Task: estimate the r²SCAN+rVV10 result for the band of the bend of OH bonded to Si (the higher in wavenumber of 2 such; one mode per cell) at the reacting site after the step O-H* + SiMe3(OEt) → O-SiMe2(OEt)* + CH4 on α-cristobalite SiO<sub>2</sub>(101) with a single-silanol density of 4.9 nm⁻² (A<sub>cell</sub> = 1.6 nm²) (remark: not checked against measurements; the product may have lower forms).
Answer: surface-normal component of the infrared intensity per cell 2.8 km/mol